Computed values

r2SCAN shifted to the HSE06 gap predicts that BaLaInO₄ (P2₁/c, #14) has a zero-frequency electronic refractive index of 2.00, an electronic contribution to the dielectric constant of 3.99, a real part of the complex refractive index at 589 nm of 2.04, a Δn(λ → ∞) of 0.022, a Δn at 589 nm of 0.024 and an Abbe coefficient of 33.